r²SCAN run on MgY₂GeO₆ (R-3), neutral V_Mg, 40-atom cell, μ_i = μ_i(pure element) finished: defect formation enthalpy ΔH_f = 9.4 eV
r²SCAN run on Mo₃IrPt₂ (P2/m), (001) face, 13.3-Å-thick slab finished: workfunction = 5.1 eV
r²SCAN run on HgZn₄S₃Se₂ (Imm2), neutral V_Zn (site 4 of 4), supercell size: 30 atoms finished: avg. 1NN radial relaxation around the defect (+ outward, − inward) = -0.045 Å, maximum change in position of a host atom = 0.117 Å
HSE run on MoW₃Os₂Te₈ (P1) finished: ρ_calc = 9.484 g/cm^3, nearest-neighbor distance averaged over all atoms = 2.668 Å, unit-cell edge length a = 7.071 Å, cell parameter along the b axis = 7.091 Å, c = 7.209 Å, mean Mo–neighbor distance (9 nearest neighbors) = 2.737 Å
HSE run on chalcopyrite zinc silicon nitride, Ga_Zn, 1 of 10 replaced finished: calculated maximum bandgap in the neighbourhood of the Fermi energy = 4.406 eV, calculated energy separation between the highest filled and lowest empty states = 0.000 eV
r2SCAN+rVV10 run on YPt₂Ge (P6₃/mmc), Al_Pt, 1 of 16 replaced finished: density of states N(E) averaged over approximately E_F ± 0.4 eV = 0.371 states/eV per atom
HISS run on H2Cd2O3 (P-3m1), sheet, 2 layers finished: E_vac − E_VBM = 5.1 eV
r²SCAN run on K₆CuSi₂O₈ (P-1), S_O (site 3 of 4), 6.25% S-doped finished: net spin magnetic moment per cell = 2 μ_B, highest spin magnetic moment among all atomic sites = 0.606 μ_B
HSE run on HgZnO₂ (R-3m) finished: volume per atom = 14 Å³/atom
r²SCAN run on FeNi2 (Cmcm), (001) surface, 8.7 Å film finished: E_surf = 2.5 J/m2
r²SCAN run on Ta3NbC (C2/m) finished: density of states N(E) averaged over approximately E_F ± 0.2 eV = 0.611 states/eV per atom
SG4 run on Nb3WMo2 (Imma), (001) surface, 13.6 Å film finished: workfunction = 4.5 eV
HSE run on Sc₂SbS (R3m), (11-20) face, 7.4-Å-thick slab (remark: doubtful) finished: calculated energy band gap = 0.2 eV
HSE06+D3(BJ) run on BiTeSe4 (P-1) finished: density of states N(E) averaged over approximately E_F ± 0.2 eV = 0.467 states/eV per atom
HSE run on Zr₂TiN₂ (C2/m), (010) face, 4.6-Å-thick slab finished: calculated energy band gap = 0.0 eV
PBEsol+DMFT run on MnCr₂WO₈ (Cmmm) finished: largest paramagnetic-state d-shell local moment at long times = 2.964 μ_B, largest equal-time local magnetic moment of any d shell = 3.123 μ_B
GGA-PBEsol run on Hf₂RhAu₃ (P4mm), neutral V_Rh, supercell size: 24 atoms finished: density of states N(E) averaged over approximately E_F ± 0.4 eV = 0.420 states/eV per atom
rVV10 run on Mo₂SSe₂Te (Cm), nanosheet, 1 monolayer finished: calculated energy band gap = 1.3 eV
r²SCAN run on Hf₃MoRu₂ (P4/mmm) finished: unit-cell edge length a = 3.239 Å, c = 9.882 Å, ρ_calc = 13.36 g/cm^3, nearest-neighbor distance averaged over all atoms = 2.812 Å, smallest interatomic separation = 2.794 Å
DFT-LDA run on Ca₂AgZn₃Sn₄ (C222), Ge_Sn (site 2 of 3), 1 of 12 replaced finished: density of states N(E) averaged over approximately E_F ± 0.4 eV = 0.242 states/eV per atom
r²SCAN run on V₁₀Co (C2/m), (001) face, 11.1-Å-thick slab finished: calculated energy band gap = 0.0 eV
HSE run on Mg₃VRh₄ (R-3m), (10-10) face, 6.2-Å-thick slab finished: density of states N(E) averaged over approximately E_F ± 0.2 eV = 0.446 states/eV per atom
GGA-PBEsol run on Y₂CoZn (P4/mmm) finished: volume per atom = 20 Å³/atom
OFR2 run on BaMgAuGe₂ (F222) finished: calculated energy band gap = 0.0 eV
HISS run on Li3CuCl4 (R3m), (11-20) surface, 3.8 Å film finished: electron affinity (EA) = 1.9 eV
GGA-PBEsol run on Ag₂InGaTe₄ (I-42m) finished: calculated energy separation between the highest filled and lowest empty states = 0.000 eV
GW (G0W0 from r2SCAN) run on Hg₆S₂Se₃Te (P-4m2), neutral V_S, supercell size: 24 atoms finished: calculated maximum bandgap in the neighbourhood of the Fermi energy = 0.836 eV, calculated energy separation between the highest filled and lowest empty states = 0.836 eV
GGA-PBEsol run on Ba₂ZnAl (R3m) finished: density of states N(E) averaged over approximately E_F ± 0.4 eV = 1.124 states/eV per atom
r²SCAN run on CdSn₅Se₆ (C2/m), (010) face, 6.3-Å-thick slab finished: E_surf = 0.5 J/m2
r²SCAN run on BaIrGaO₆ (P312), (11-20) face, 7.8-Å-thick slab (remark: doubtful: the gap is so narrow that the bands may be crossed or inverted) finished: calculated energy band gap = 0.1 eV
r²SCAN run on Co₂NiAl₅ (I4mm), (100) face, 7.9-Å-thick slab finished: workfunction = 4.6 eV
GGA-PBEsol run on VHfTaC3 (P3m1), neutral Hf vacancy (site 1 of 2), 48-atom cell, from the pure elements finished: defect formation enthalpy ΔH_f = 6.5 eV